Calculated properties

rev-vdW-DF2 on r2SCAN+rVV10 geometries predicts that one He atom in amorphous Na2Si2O5 (at one cell's bottleneck, in a ring of 2 Na, 5 Si and 7 O atoms, centred 1.22 Å from the nearest atom of the undisturbed glass, closest contact He to O 2.36 Å) (remark: not checked against measurements; a learned potential made the glass; bonds of the glass change) has a permeation activation energy EP (maximum along the most favorable pathway through the glass, measured from the free gas) of 0.39 eV and a diffusion barrier (highest point on the lowest-barrier path through the glass, relative to the lowest-energy site) of 0.40 eV.

PBEsol on HSE06 geometries predicts that the Ti_{Si}-P_{Si} associate in beta-N4Si3 (charge -2, spin 1/2, about C1 symmetry, nucleus: Ti with 4 N at 1.93 to 1.99 Å, part of the defect and with the most spin) (remark: transition-metal guests' couplings missed their lab check; the orbital term is left out, and may be large) has a ⁴⁷Ti anisotropic hyperfine coupling b (A∥ = a + 2b) of -12.7 MHz.

r2SCAN+rVV10 gives initially clean Ru(10-10) after adsorption of 2.2 I atoms per nm² (in-plane supercell area: 0.92 nm2) (remark: r2SCAN+rVV10's magnetism here may be an artefact) a number of broken back bonds per cell of 0.

optB88-vdW//rev-vdW-DF2 gives the Rh(CH2CHCH2)3 + CH3OH reaction Rh(CH2CHCH2)3(g) + 3/2 CH3OH(g) → Rh(s) + 3 CH3CHCH2(g) + 3/2 HCHO(g) (remark: this method missed its lab check, putting depositions too far uphill) an electronic reaction energy ΔEr of -0.29 eV, a thermodynamic driving force as ΔG of reaction at 200 °C, each gas at 1 bar of -2.22 eV, a thermodynamic driving force as ΔG of reaction at 300 °C, each gas at 1 bar of -2.58 eV and a thermodynamic driving force as ΔG of reaction at 400 °C, each gas at 1 bar of -2.94 eV.

r²SCAN gives 3C-SiC (F-43m) with Tl on 6.25% of the C sites (3.0×10²¹ cm⁻³) (periodic array of neutral dopants, at the undoped r2SCAN lattice, no spin-orbit coupling) (remark: not checked against measurements; the valence band edge is ill-defined) a calculated band center of the lowest spin-minority impurity band in the band gap, measured from the valence band maximum of 1.20 eV, a calculated EIB,bottom − EV for the lowest minority-spin impurity band in the gap of 0.90 eV, a calculated EIB,top − E_VBM for the lowest minority-spin in-gap impurity band of 1.74 eV, an occupation of the lowest in-gap minority-spin impurity band of 99 %, a Tl site-projected fraction of the lowest minority-channel impurity band in the gap of 29 % and a fraction of the lowest minority-spin in-gap impurity band localized on the neighbors of Tl of 26 %.

TASK on r2SCAN geometries gives C2/m β-Ga2O3 with 1.11% S substitution on the O sublattice (6.3×10²⁰ dopants/cm³) (periodic array of neutral dopants, site next to 3 Ga (1 tetrahedral), undoped r2SCAN lattice, no SOC) (remark: not checked against measurements) a shift of the valence band maximum on doping, referenced to the host atomic cores of -0.043 eV, a spectral weight retained by the valence band edge of 82 %, a sulfur character of the valence band edge of 5.1 %, a ΔEC on doping (host-core aligned) of 0.054 eV, a band-unfolding weight of the CBM state of 99 % and a S character of the CBM of 0.6 %.

GGA-PBEsol gives the band of the rock of CH3 bonded to C (mixed with the skeletal bend at N bonded to two C and Hf; the 7th highest in wavenumber of 7 such; one mode per cell) at the reacting site after the step O-H* + Hf(NEt2)4 → O-Hf(NEt2)3* + HNEt2 on α-cristobalite SiO2(101) with 4.9 single silanols per nm² (1.6 nm² cell) (remark: not checked against measurements; the product may have lower forms; less sure, as it couples to atoms that were held; rough, from few k-points) an IR intensity per cell summed over both in-plane directions of 9.1 km/mol.

r2SCAN ΔSCF predicts that an O atom (bonded to 1 Si at 1.61 Å and 1 Ti at 1.89 Å with an angle of 116°; 4.2 Å from the defect's centre; 1.9 Å into the amorphous SiO2 from the electrode's outer plane) at La on Si's site (2.9 Å into the amorphous SiO2 from the electrode's outer plane) in a stack of amorphous SiO2 sandwiched between TiN(001) electrodes with 1.7 additional O atoms/nm² (remark: atoms' shifts narrowly missed their lab check; one small model of the interface; atoms move off their sites; the shift's zero is unsure by a few tenths of an eV) has a ΔBE(O 1s) vs. the defect-free a-SiO2 average at 3–5.5 Å from the metal of -2.59 eV.